Computed values

compound & symmetry & method & result \\
\hline
C$_{13}$H$_9$Cu$_2$IN$_4$ & P2$_1$/m & r2SCAN+rVV10 & mean Bader basin volume (Cu) 15.8 Å³; mean Bader basin volume (C) 9.8 Å³; mean Bader basin volume (N) 12.2 Å³; mean Bader basin volume (H) 5.9 Å³; mean Bader basin volume (I) 46.9 Å³ \\
Pt$_3$LaCa$_2$ & Cmmm & r2SCAN & mean Bader basin volume (Ca) 12.9 Å³; mean Bader basin volume (La) 19.8 Å³; mean Bader basin volume (Pt) 29.0 Å³ \\
VNb$_3$C$_2$P$_2$ & P3m1 & r2SCAN & mean Bader basin volume (Nb) 11.9 Å³; mean Bader basin volume (V) 8.7 Å³; mean Bader basin volume (C) 11.6 Å³; mean Bader basin volume (P) 18.2 Å³ \\
Tl2AgScCl6 & R-3 & r2SCAN+rVV10 & mean Bader basin volume (Tl) 31.3 Å³; mean Bader basin volume (Ag) 18.4 Å³; mean Bader basin volume (Sc) 9.5 Å³; mean Bader basin volume (Cl) 28.5 Å³ \\
ZrCe$_4$O$_{10}$ & R-3m & r2SCAN & mean Bader basin volume (Ce) 14.8 Å³; mean Bader basin volume (Zr) 10.2 Å³; mean Bader basin volume (O) 12.4 Å³ \\
Au$_2$PdBa$_6$ & Pnnm & r2SCAN & mean Bader basin volume (Ba) 46.2 Å³; mean Bader basin volume (Pd) 46.7 Å³; mean Bader basin volume (Au) 54.3 Å³ \\
PtRhRuV & Pmmm & r2SCAN & mean Bader basin volume (V) 9.0 Å³; mean Bader basin volume (Ru) 14.5 Å³; mean Bader basin volume (Rh) 14.5 Å³; mean Bader basin volume (Pt) 16.9 Å³ \\
WP$_4$O$_{12}$ & C2/m & r2SCAN+U & mean Bader basin volume (W) 11.4 Å³; mean Bader basin volume (P) 3.0 Å³; mean Bader basin volume (O) 16.9 Å³ \\
C18H18N2O6 & P-1 & r2SCAN+rVV10 & mean Bader basin volume (C) 9.1 Å³; mean Bader basin volume (H) 5.2 Å³; mean Bader basin volume (O) 17.8 Å³; mean Bader basin volume (N) 14.6 Å³ \\
Sn$_{23}$Fe$_6$ & Fm-3m & r2SCAN & mean Bader basin volume (Fe) 14.6 Å³; mean Bader basin volume (Sn) 25.2 Å³ \\
FeSeO$_4$·H$_2$O & C2/c & r2SCAN+U & mean Bader basin volume (Fe) 9.8 Å³; mean Bader basin volume (H) 1.7 Å³; mean Bader basin volume (Se) 8.2 Å³; mean Bader basin volume (O) 15.6 Å³ \\
La5Sn3As & P63/mcm & r2SCAN & mean Bader basin volume (La) 25.9 Å³; mean Bader basin volume (Sn) 45.3 Å³; mean Bader basin volume (As) 30.0 Å³ \\
SnY$_4$PS$_2$ & P2/m & r2SCAN & mean Bader basin volume (Y) 15.9 Å³; mean Bader basin volume (Sn) 37.7 Å³; mean Bader basin volume (P) 31.8 Å³; mean Bader basin volume (S) 29.3 Å³ \\
Mg$_4$LaSr & F-43m & r2SCAN & mean Bader basin volume (Sr) 23.1 Å³; mean Bader basin volume (La) 34.4 Å³; mean Bader basin volume (Mg) 30.2 Å³ \\
CuPd$_2$ & P6$_3$/mmc & r2SCAN & mean Bader basin volume (Pd) 15.5 Å³; mean Bader basin volume (Cu) 11.0 Å³ \\
Y$_4$BaSi$_5$O$_{17}$ & P2$_1$/m & r2SCAN & mean Bader basin volume (Ba) 25.2 Å³; mean Bader basin volume (Y) 12.8 Å³; mean Bader basin volume (Si) 2.8 Å³; mean Bader basin volume (O) 16.0 Å³ \\